Simulation summary

At the r2SCAN level, rhombohedral PbCdF6 (R-3) (remark: doubtful: two programs disagree under PBEsol) shows a harmonic average of the effective mass of holes over crystal directions of 7.285 m₀, an elastic modulus C11 of 29.34 GPa, an elastic modulus C12 of 137.8 GPa and an elastic modulus C44 of -68.01 GPa.
According to r2SCAN, tetragonal SrCsP (P4/nmm) has a harmonic average of the effective mass of holes over crystal directions of 1.059 m₀, a Hill-averaged shear modulus GH of 9.06 GPa, a VRH Young's modulus of 23.72 GPa, an elastic modulus C11 of 40.54 GPa and an elastic modulus C12 of 6.84 GPa.
At the r²SCAN0 level, orthorhombic ordered Cd0.6Hg0.4Se (Imm2) shows a computed band-gap energy of 1.54 eV.
According to PBEsol+DMFT, cubic IrNbPb2O6 (Fm-3m) (in the unit cell of Ba2NbIrO6) has a computed band-gap energy of 1.26 eV.